orthorhombic V2Ti3HfSi4Ge2 (space group Pmm2, #25) by r2SCAN meta-GGA (remark: doubtful: the cell and its end members may not have kept one structure) -> energy of mixing from Ti2VSi2Ge and Hf2VSi2Ge in the Cmmm structure 9.105 meV/atom